First-principles data

crystal & symmetry & case & theory & substitution energy [eV] \\
\hline
ordered Sn$_{0.25}$Si$_{0.25}$Ge$_{0.5}$ & P$\bar{4}$m2 & C at the Ge position (next to 4 Si), substitution level 1/16 & hybrid DFT (HSE06) & 2.43 \\